DFT results

Within DFT (PBEsol), the Ni vacancy on Ni/Si-terminated fluorite NiSi2(110) (ideal bulk-truncated surface) (remark: the same calculation in r2SCAN missed its lab check on pure metals' adatoms; its lowest form is Si vacancy plus Si on Ni's site; which defect holds an off-stoichiometry is unsure; a lower path may exist; this ideal face wouldn't be stable in equilibrium) is found to have a sum of formation and migration energies for diffusion along [-110], stoichiometric composition at 300 °C of 1.50 eV.
the iridium vacancy defect at the (011)-oriented surface of MnP-type IrSi terminated by silicon atoms (bulk-truncated surface, most stable termination) was studied in RPBE (remark: the same calculation in r2SCAN missed its lab check on pure metals' adatoms; the perfect crystal would probably distort at 0 K; a lower path may exist; the crystal distorts easily, so it may depend on the cell; may not be converged with the cell's size), where its sum of formation and migration energies for diffusion along [100], stoichiometric composition at 300 °C equals 3.36 eV and its diffusion activation energy normal to [100], including the defect formation energy, for the stoichiometric crystal at 300 °C equals 3.94 eV.
Within DFT (PBEsol), V_Al–V_Ti complex in orthorhombic Al2Ti in Cmmm, #65 (a < b setting) (remark: the same calculation in r2SCAN missed its lab check on diffusion in compounds; a lower path may exist) is found to have a c-axis diffusion activation energy Q, E_f + E_m, stoichiometric composition at 300 °C of 4.72 eV.